Simulation summary

According to DFT (r2SCAN), tetragonal WSi2(110)/TiN(111) CSL heterointerface (N-terminated TiN) with interstitial F (solute coverage 1 atom per 0.71 nm², 4:9 coincidence cell, 0.2° rotation, TiN strained 1.2% and 0.4%) (remark: not checked against measurements; an idealized interface, with no sites tried inside the TiN) has a free-surface segregation energy from an interstitial site in bulk WSi2 (negative if bound) (solute on the TiN fracture surface) of -6.85 eV.